First-principles data

Formula  System  Method  Remark  Result
Pt_5 on clean rutile TiO2(110)  energetically preferred 3D or upright adsorption geometry  r²SCAN+rVV10  depends on the slab's thickness  d_min(Pt-Pt) in the cluster 2.56 Å; nearest-neighbour distance to surface O 2.07 Å; Q_Bader of the cluster 0.41 e; cluster net spin magnetic moment from Hirshfeld analysis 0.0 μ_B; adhesion energy relative to the free cluster frozen in its supported geometry (positive = bound) 6.25 eV
reaction Ir(CH2CHCHCH2)(Cp)* + O* → Ir(CH2CHCCH2)(Cp)* + OH* on Ir(111) precovered with 7.4 O per nm²  A = 1.61 nm²  rev-vdW-DF2  the barrier may be too high, as the path starts above the reactants' lowest state; a lower path, on which other bonds change too, may exist  r(C···H) of the scissile bond in the transition structure 1.38 Å; H-O bond length in the transition state (forming bond) 1.45 Å; magnitude of the TS imaginary frequency with the slab atoms held fixed 911 cm^-1; net charge on the adsorbate at the saddle point (Bader partitioning) -0.38 e; ΔZPE‡ (forward) -0.19 eV
H interstitial in amorphous In-Ga-Zn-O (In:Ga:Zn = 2:3:1)  avg. over sites  HSE06 (relaxed in HSE06) + transition-state theory with r²SCAN prefactors  a learned potential made the glass; not checked against measurements; in r2SCAN it would probably ionise first at some sites  common logarithm of the jump frequency in s⁻¹ for the lowest-barrier H migration step among metal cations, charge state -1, at 100 °C 1.0
pristine Co(0001)  Si atom (in Cl3Si; bonded to 3 Cl, and to 3 Co of the surface) of the adsorbed product of the step SiCl4 → SiCl3* + Cl*, surface concentration Γ = 1.19 nm⁻²  RPBE ΔSCF on r²SCAN+rVV10 geometries  not checked against measurements; the product may have lower forms  E_B(Si 2p3/2) + Φ(adsorbate-free surface) − E_B(Si 2p3/2 of Si bonded to 4 Cl in gas-phase SiCl4) -3.86 eV